{"formula": "Ag4ZnGa7", "sg": "P-3m1", "xc": "r²SCAN", "interband ε2 (3 eV)": 11, "interband ε2 (5 eV)": 2.9}
{"formula": "PtIr5S8", "sg": "No. 216", "xc": "r²SCAN", "interband ε2 (0.5 eV)": 63, "interband ε2 (0.75 eV)": 30, "interband ε2 (1 eV)": 11, "interband ε2 (1.25 eV)": 4.6, "interband ε2 (1.5 eV)": 3.7, "interband ε2 (2 eV)": 9.0}
{"formula": "TaPd4Cu3", "sg": "No. 139", "xc": "r²SCAN", "interband ε2 (3 eV)": 18, "interband ε2 (5 eV)": 6.8}
{"formula": "AgGe2Te4", "sg": "No. 111", "xc": "r2SCAN+rVV10", "interband ε2 (3 eV)": 8.8, "interband ε2 (5 eV)": 8.3}
{"formula": "Hf2Zr3N4", "sg": "No. 164", "xc": "r²SCAN", "interband ε2 (0.5 eV)": 93, "interband ε2 (0.75 eV)": 68, "interband ε2 (1 eV)": 43, "interband ε2 (1.25 eV)": 22, "interband ε2 (1.5 eV)": 17, "interband ε2 (2 eV)": 8.8}
{"formula": "LaPt4Cu", "sg": "No. 187", "xc": "r²SCAN", "interband ε2 (3 eV)": 14, "interband ε2 (5 eV)": 7.1}
{"formula": "Ta4Nb2W5", "sg": "No. 2", "xc": "r²SCAN", "interband ε2 (3 eV)": 19, "interband ε2 (5 eV)": 19}
{"formula": "YPdCu", "sg": "Cmcm", "xc": "r²SCAN", "interband ε2 (3 eV)": 11, "interband ε2 (5 eV)": 6.2}